Crystal  Space group  Case  Method  Remark  Result
Rb₆Na₂Au₄Bi₃Sb  Cm  -  hybrid DFT (HSE06)  -  energy of mixing from Rb3NaAu2Sb2 and Rb3NaAu2Bi2 in the Pm structure 1.592 meV/atom
alpha-quartz SiO₂  -  neutral Cuᵢ defect, 27-atom simulation cell  DFT (PBEsol)  -  largest shift of a host atom 0.642 Å
Au₂InSn₂Sb  R3m  neutral Va_Sb defect, 24-atom simulation cell  vdW-DF-cx  -  density of states within about 0.4 eV of the Fermi level 0.422 states/eV per atom
VNbMo₂O₁₀  P4mm  neutral Va_O defect (next to 1 Mo and 1 Nb), 28-atom simulation cell  hybrid DFT (HSE06)  -  density of states within about 0.4 eV of the Fermi level 0.026 states/eV per atom; spin polarisation near the Fermi level -26.16 %; net spin moment of the cell 2 μB; largest spin moment on one atom 0.742 μB
CuSe2Cl  P21/c  sheet, 3 layers  rVV10  -  electron affinity 5.17 eV
WP4  C2/c  -  PET-MAD-S 1.6 (machine-learned potential)  -  lowest optical phonon at the zone centre (negative if imaginary) 124.5 cm⁻¹
Zr4FeCo  I422  Hf substituting for Zr, 1 in 16  SOGGA  -  density of states within about 0.4 eV of the Fermi level 1.070 states/eV per atom
PbFCl-type BaFI  -  (100) face, 6.9-Å-thick slab  DFT (PBEsol)  -  electron affinity 1.57 eV
ordered Zr₀.₅Ti₀.₅Pd  P4/mmm  -  optB88-vdW  -  volume 17.2 Å³ per atom
YVO4  I41/amd  Ni substituting for V, 1 in 8  DFT (PBEsol)  -  net spin moment of the cell 1 μB; largest spin moment on one atom 0.479 μB
Na₂TlInS₄  P2/m  As_S defect (next to 2 In, 3 Na and 1 Tl), sublattice concentration 1/16  vdW-DF-cx  doubtful: it includes the strain energy of another functional's geometry  substitution energy 2.50 eV
Au₂In  I4/mcm  (101) face, 6.8-Å-thick slab  HSE12s  -  calculated band gap 0.00 eV